Computed values

PBEsol gives VAsBr (Cmmm) (at 3 GPa) a N(E) within ~0.4 eV of EF of 0.601 states/eV per atom and a maximum atom-resolved spin moment of 1.426 μ_B.
LAK predicts that monoclinic Nb-Pt-Ag-Al compound Nb12Pt2AgAl (P2/m) has a N(E) within ~0.4 eV of EF of 0.955 states/eV per atom.
PBE+D2 predicts that VO2 (I4/m) has a N(E) within ~0.4 eV of EF of 0.491 states/eV per atom, a degree of spin polarisation around EF of 93.40 % and a maximum atom-resolved spin moment of 0.803 μ_B.
rSCAN gives rhombohedral SnGe2Sb2Se6 (R3m) a N(E) within ~0.4 eV of EF of 0.167 states/eV per atom.
r2SCAN+rVV10 predicts that hexagonal tungsten rhenium sulfide W3ReS8 (P-6m2) has a N(E) within ~0.4 eV of EF of 0.236 states/eV per atom.
LDA (VWN) gives cubic molybdenum (Mo) (Im-3m) a N(E) within ~0.4 eV of EF of 0.665 states/eV per atom.
revTPSS predicts that Mo6CaS8 (R-3) (+1.6% uniaxial strain along [0001]) (remark: doubtful) has a N(E) within ~0.4 eV of EF of 0.448 states/eV per atom.
r2SCAN gives CoNiSn4 (P4/nmm) a N(E) within ~0.4 eV of EF of 0.430 states/eV per atom.